First-principles data

AlLuO3 (R3c) / DFT-LDA (remark: doubtful) / hole mass (harmonic mean over directions) 0.905 m_e
TaAgO3 (R-3c) / DFT (PBEsol) / hole mass (harmonic mean over directions) 1.678 m_e
cotunnite (PbCl2) (Pnma), ε_biax = +1.2% in the (010) plane / DFT (PBE) / hole mass (harmonic mean over directions) 2.777 m_e / energy relative to the unstrained cell 0.626 meV/atom / mean in-plane stress, positive in tension 0.289 GPa
LiSbS2 (P3m1) / DFT (PBEsol) / hole mass (harmonic mean over directions) 0.120 m_e